DFT results

With LDA, we obtain for the (0 0 1) face of Ba₂AgO₄ [I4/mmm, No. 139] (d_slab = 19.3 Å) a work function of 3.4 eV.